Calculations on the (101) facet of lithiotantite (LiTa3O8) (8 O termination above LiTa3, from the bulk band edges) with DFT-HSE06 yield an electron affinity (EA) of 4.70 eV.
Calculations on the (120) facet of Ag2SnGeS4 in Pmn2_1 (Sn termination above AgS2 and S, from the bulk band edges) with DFT-r2SCAN yield an electron affinity (EA) of 3.73 eV.
Calculations on the (110) facet of YBi(AsO4)2 in I-4m2 (2 O termination above BiAs, from the bulk band edges) with DFT-r2SCAN yield an electron affinity (EA) of 3.86 eV.
Calculations on the (210) facet of MgZn3S4 in P-43m (Mg (out of MgZn) termination above half a layer of S, half a layer of Zn and 2 S, from the bulk band edges) with DFT-HSE06 yield an electron affinity (EA) of 3.26 eV.